Computed values

| formula | space group | case | observed | method | remark | electron effective mass [mₑ] |
|---|---|---|---|---|---|---|
| AlFeBi2O6 | No. 146 | under uniaxial strain of +3% in the [0001] direction, other dimensions fixed | - | PW91 | doubtful | 8.67 |
| vacancy-ordered double perovskite Cs2PtCl6 | Fm-3m | -0.5% uniaxial strain along [111] | - | SCAN | - | 0.86 |
| zinc-blende aluminum arsenide | - | - | electron mass = 0.71 m_e (density-of-states, X minimum) | DFT-PBE | - | 0.33 |
| TiSi2O6 | No. 5 | under uniaxial strain of +1.6% in the [010] direction, other dimensions fixed | - | DFT-PBEsol | doubtful | 5.05 |
| indium niobate | No. 65 | - | - | DFT (LDA) | - | 0.63 |
| K5CsS6 | Amm2 | - | - | DFT-r2SCAN | - | 0.54 |
| CaHBO3 | P21/c | -1% biaxial strain in the (001) plane | - | DFT-PBE | - | 0.52 |
| CsCl-type cesium iodide | - | - | electron mass = 0.42 m_e (CsCl type, band mass, not polaron mass) | DFT-PBE | - | 0.28 |
| Al2In3P2As3 | No. 160 | - | - | DFT-r2SCAN | - | 0.09 |
| BaCaTi2O6 | P4mm | -1% uniaxial strain along [110] | - | DFT-PBE | doubtful | 0.73 |
| zinc-blende GaN | F-43m | - | electron mass = 0.15 m_e (zincblende) | DFT-PBE | - | 0.14 |
| AlB3N4 | Imm2 | at 3 GPa | - | PBE+D3(BJ) | doubtful | 0.80 |
| AlBN2 | No. 156 | under an applied pressure of 8 GPa | - | AM05 | - | 0.49 |
| Ge3Si3N8 | No. 143 | - | - | DFT-PBEsol | - | 0.39 |
| HfLi8O6 | No. 148 | - | - | DFT-PBEsol | doubtful | 1.49 |
| CdMnSe2 | Cm | - | - | DFT-PBEsol | - | 0.15 |
| AlGaSe3 | No. 8 | - | - | DFT (LDA) | - | 0.18 |
| PbZrO3 | Amm2 | +2% uniaxial strain along [010] | - | DFT-PBE | - | 0.36 |
| Na3Li3CdBr8 | C2/m | -0.75% biaxial strain in the (100) plane | - | DFT-PBEsol | - | 0.37 |
| ZnMgO2 | No. 166 | under uniaxial strain of +2.4% in the [0001] direction, other dimensions fixed | - | PBE+D3 | - | 0.25 |
| HfBaSi3O9 | No. 188 | +1.6% equibiaxial strain in (0001), other strain components zero | - | DFT-r2SCAN | - | 0.65 |
| cubic cesium tin bromide | No. 221 | - | - | LDA (VWN) | - | 0.10 |
| Ta3SbO10 | Pm | - | - | DFT-PBE | - | 0.62 |
| silicon carbide | No. 194 | at the lattice parameters of GeC | unstrained SiC (phase not stated): electron mass = 0.6 m_e (mean value) | rev-vdW-DF2 | - | 0.14 |